Simulation summary

compound	symmetry	theory	result
Ca2Rh3Si	P63/mmc	r2SCAN	field gradient Vzz (Si) -2.36 ×10²¹ V/m²; field gradient's asymmetry (Si) 0.00
Au6GaAl2	C2/c	r2SCAN	field gradient Vzz (Ga) 6.21 ×10²¹ V/m²; field gradient's asymmetry (Ga) 0.83; quadrupole coupling size (Ga) 25.7 MHz; highest NQR line (Ga) 14.2 MHz; field gradient Vzz (Al) 2.02 ×10²¹ V/m²; field gradient's asymmetry (Al) 0.58
C8H8K2O8Zn	C2/c	r2SCAN+rVV10	field gradient Vzz (Zn) 3.85 ×10²¹ V/m²; field gradient's asymmetry (Zn) 0.03; quadrupole coupling size (Zn) 11.4 MHz; highest NQR line (Zn) 3.41 MHz
Ra₃CdGe₂O₈	#164	r2SCAN	field gradient Vzz (Cd) -2.98 ×10²¹ V/m²; field gradient's asymmetry (Cd) 0.00; field gradient Vzz (Ge) -6.64 ×10²¹ V/m²; field gradient's asymmetry (Ge) 0.00; quadrupole coupling size (Ge) 31.5 MHz; highest NQR line (Ge) 5.25 MHz
FrPt(SO₄)₂	#2	r2SCAN	field gradient Vzz (Fr) 9.55 ×10²¹ V/m²; field gradient's asymmetry (Fr) 0.77; field gradient Vzz (S) -5.08 ×10²¹ V/m²; field gradient's asymmetry (S) 0.92; quadrupole coupling size (S) 8.52 MHz; highest NQR line (S) 4.83 MHz
Pd₅GaAs	#123	r2SCAN	field gradient Vzz (Ga) -0.94 ×10²¹ V/m²; field gradient's asymmetry (Ga) 0.00; quadrupole coupling size (Ga) 3.89 MHz; highest NQR line (Ga) 1.94 MHz; field gradient Vzz (As) -0.25 ×10²¹ V/m²; field gradient's asymmetry (As) 0.00
Pd₆Cu₅Ge	#71	r2SCAN	field gradient Vzz (Ge) -1.57 ×10²¹ V/m²; field gradient's asymmetry (Ge) 0.67; quadrupole coupling size (Ge) 7.44 MHz; highest NQR line (Ge) 1.19 MHz
KTcH2Br8	P-1	r2SCAN+rVV10	field gradient Vzz (K) -1.23 ×10²¹ V/m²; field gradient's asymmetry (K) 0.93; quadrupole coupling size (K) 1.79 MHz; highest NQR line (K) 1.02 MHz; field gradient Vzz (Tc) -4.12 ×10²¹ V/m²; field gradient's asymmetry (Tc) 0.33
InVCl₂F	#123	r2SCAN+U	field gradient Vzz (In) -0.78 ×10²¹ V/m²; field gradient's asymmetry (In) 0.00; quadrupole coupling size (In) 14.6 MHz; highest NQR line (In) 2.43 MHz; field gradient Vzz (V) -6.24 ×10²¹ V/m²; field gradient's asymmetry (V) 0.00
SnReF₆	#225	r2SCAN	field gradient Vzz (Sn) 0.00 ×10²¹ V/m²; field gradient Vzz (F) 13.4 ×10²¹ V/m²; field gradient's asymmetry (F) 0.00
K₂TlVSe₄	#121	r2SCAN+rVV10	field gradient Vzz (K) -2.45 ×10²¹ V/m²; field gradient's asymmetry (K) 0.19; quadrupole coupling size (K) 3.58 MHz; highest NQR line (K) 1.80 MHz; field gradient Vzz (Tl) -13.3 ×10²¹ V/m²; field gradient's asymmetry (Tl) 0.00
Y2Ir2Sn	Immm	r2SCAN	field gradient Vzz (Y) -6.86 ×10²¹ V/m²; field gradient's asymmetry (Y) 0.60; field gradient Vzz (Sn) -14.0 ×10²¹ V/m²; field gradient's asymmetry (Sn) 0.61
Rh₂ZrIn	#139	r2SCAN	field gradient Vzz (In) -0.71 ×10²¹ V/m²; field gradient's asymmetry (In) 0.00; quadrupole coupling size (In) 13.2 MHz; highest NQR line (In) 2.19 MHz
TlHgUBr₆	#163	r2SCAN+U	field gradient Vzz (Tl) 4.43 ×10²¹ V/m²; field gradient's asymmetry (Tl) 0.00; field gradient Vzz (Br) 11.1 ×10²¹ V/m²; field gradient's asymmetry (Br) 0.65; quadrupole coupling size (Br) 82.6 MHz; highest NQR line (Br) 44.1 MHz
YTaRu2	P4/mmm	r2SCAN	field gradient Vzz (Y) -3.05 ×10²¹ V/m²; field gradient's asymmetry (Y) 0.00; field gradient Vzz (Ta) -1.95 ×10²¹ V/m²; field gradient's asymmetry (Ta) 0.00; quadrupole coupling size (Ta) 149 MHz; highest NQR line (Ta) 32.0 MHz
Y₂Ir₄InSi₃	#115	r2SCAN	field gradient Vzz (Y) 5.39 ×10²¹ V/m²; field gradient's asymmetry (Y) 0.09; field gradient Vzz (In) -6.76 ×10²¹ V/m²; field gradient's asymmetry (In) 0.00; quadrupole coupling size (In) 126 MHz; highest NQR line (In) 21.0 MHz
Ag8InGa2	C2/m	r2SCAN	field gradient Vzz (In) -1.47 ×10²¹ V/m²; field gradient's asymmetry (In) 0.41; quadrupole coupling size (In) 27.4 MHz; highest NQR line (In) 4.50 MHz; field gradient Vzz (Ga) -2.26 ×10²¹ V/m²; field gradient's asymmetry (Ga) 0.29
Fr2TlInF6	Fm-3m	r2SCAN	field gradient Vzz (Fr) 0.00 ×10²¹ V/m²; field gradient Vzz (Tl) 0.00 ×10²¹ V/m²; field gradient Vzz (In) 0.00 ×10²¹ V/m²; field gradient Vzz (F) 7.46 ×10²¹ V/m²; field gradient's asymmetry (F) 0.00
La3Rh2PtIn3	P-62m	r2SCAN	field gradient Vzz (La) 7.35 ×10²¹ V/m²; field gradient's asymmetry (La) 0.37; quadrupole coupling size (La) 36.6 MHz; highest NQR line (La) 7.74 MHz; field gradient Vzz (Rh) 12.7 ×10²¹ V/m²; field gradient's asymmetry (Rh) 0.00
Sc3NiRh2Ga3	P-62m	r2SCAN	field gradient Vzz (Sc) 1.67 ×10²¹ V/m²; field gradient's asymmetry (Sc) 0.37; quadrupole coupling size (Sc) 8.91 MHz; highest NQR line (Sc) 1.88 MHz; field gradient Vzz (Ni) 3.85 ×10²¹ V/m²; field gradient's asymmetry (Ni) 0.00
SrIrPdGe₂	#119	r2SCAN	field gradient Vzz (Sr) -3.69 ×10²¹ V/m²; field gradient's asymmetry (Sr) 0.00; quadrupole coupling size (Sr) 27.2 MHz; highest NQR line (Sr) 4.53 MHz; field gradient Vzz (Pd) 3.73 ×10²¹ V/m²; field gradient's asymmetry (Pd) 0.00
Tl₂Cu₃Br₈	#12	r2SCAN+U+rVV10	field gradient Vzz (Tl) -16.8 ×10²¹ V/m²; field gradient's asymmetry (Tl) 0.17
BiAlSeCl₄	#82	r2SCAN+rVV10	field gradient Vzz (Bi) -25.7 ×10²¹ V/m²; field gradient's asymmetry (Bi) 0.23; quadrupole coupling size (Bi) 262 MHz; highest NQR line (Bi) 43.5 MHz; field gradient Vzz (Al) -1.13 ×10²¹ V/m²; field gradient's asymmetry (Al) 0.87
NaCuZrS₃	#63	r2SCAN	field gradient Vzz (Na) 0.28 ×10²¹ V/m²; field gradient's asymmetry (Na) 0.12; quadrupole coupling size (Na) 0.696 MHz; highest NQR line (Na) 0.349 MHz; field gradient Vzz (Cu) 0.60 ×10²¹ V/m²; field gradient's asymmetry (Cu) 0.67